WC gives Y₄HfZr₃O₁₄ (R3̄m, No. 166) (+3% (0001) biaxial strain) a computed band gap of 2.92 eV.
HSE06 gives Pt₄Ni₃PdAu₄Ga₄ (I4mm, No. 107) a computed band gap of 0.00 eV.